Simulation summary

CH3CH2CH2CH* dissociation to CH3CH2CH2C* + H* at the (10-11) surface of ruthenium; rev-vdW-DF2 (remark: not checked against measurements); reaction energy (each species adsorbed separately): -0.96 eV
reaction Mo(Cp)* → Mo* + (Cp)* on Mo(110); r2SCAN+rVV10//rev-vdW-DF2 (remark: this method puts whole depositions too far uphill); reaction energy (each species adsorbed separately): -0.05 eV